Simulation summary

aqueous reaction with reactants H2O2 and GeHF2(SiH3) and products H2O and GeF2(OH)(SiH3), undissociated molecules at 1 mol/L in pure water, no explicit solvent; LC-ωPBE-D3(BJ)/SMD//B3LYP-D4 (remark: checked against only a few measurements); ΔG_rxn at 25 °C -381.9 kJ mol⁻¹
aqueous reaction with reactants H2O and In(OH)2(NH2)(H2O) and products NH3 and In(OH)3(H2O), undissociated molecules at 1 mol/L in pure water, no explicit solvent; r2SCAN-D4/SMD//B3LYP-D4 (remark: checked against only a few measurements); ΔG_rxn at 25 °C 33.9 kJ mol⁻¹
H3PO4 + SiCl(OSiH3)3 → SiCl(OSiH3)2(OP(O)(OH)2) + SiH3(OH) in water, undissociated molecules at 1 mol/L in pure water, no explicit solvent; r2SCAN-D4/SMD//B3LYP-D4 (remark: checked against only a few measurements); ΔG_rxn at 25 °C 22.7 kJ mol⁻¹
aqueous reaction with reactants HF and SiF2(OH)(SiH3) and products SiF3(OH) and SiH4, undissociated molecules at 1 mol/L in pure water, no explicit solvent; r2SCAN-D4/SMD//B3LYP-D4 (remark: checked against only a few measurements; the continuum hydrates HF too weakly); ΔG_rxn at 25 °C -144.9 kJ mol⁻¹